DFT results

Compound	Theory	Result
single Nb-for-Mo substitution 4.6 Å deep in the Si-terminated (10-11) slab of hexagonal MoSi2	rev-vdW-DF2	signed vertical distance of Nb above the clean slab's top atoms -4.54 Å; off-centre displacement of the niobium atom 0.03 Å; distance between Nb and the closest Si atom 2.57 Å; distance between Nb and the closest Mo atom 3.16 Å; net charge on niobium (Bader partitioning) 0.76 e; largest shift in a host atom's position 0.05 Å
one niobium atom replacing a host atom 2.0 Å beneath the (111) face of ferromagnetic nickel	rev-vdW-DF2	signed vertical distance of Nb above the clean slab's top atoms -1.86 Å; off-centre displacement of the niobium atom 0.13 Å; distance between Nb and the closest Ni atom 2.48 Å; net charge on niobium (Bader partitioning) 1.21 e; slab magnetic moment change -4.9 μ_B; largest shift in a host atom's position 0.16 Å